Calculated properties

| formula | space group | case | method | result |
|---|---|---|---|---|
| ordered Rb0.5K1.5NaP | P3m1 | - | PBEsol | calculated bandgap 0.4 eV |
| Li2SiTeO6 | R3 | - | SevenNet-0 (machine-learned potential) | lowest optical phonon frequency at Γ (imaginary shown as negative) 188.4 cm^-1 |
| Li2SnF6 | P-31m | - | optB86b-vdW | enthalpy of formation -2.9 eV atom⁻¹ |
| ordered Ge0.25Si0.75 | P-4m2 | at 0.5 GPa | GLLB-SC | calculated minimum direct band gap 0.934 eV |
| lutetium zirconium oxide Lu2ZrO5 | C2/c | - | r2SCAN+rVV10 | atomic volume 14 Å³/atom |
| CaYB2O6 | R-3 | - | HISS | lowest optical phonon frequency at Γ (imaginary shown as negative) 77.72 cm^-1 |
| SiN2 | Pa-3 | +2% uniaxial strain along [111] | M05 | calculated minimum direct band gap 7.746 eV |
| intermetallic Sc3TiAu4 | P4/mmm | - | AM05 | net magnetization 0.1 μB per atom |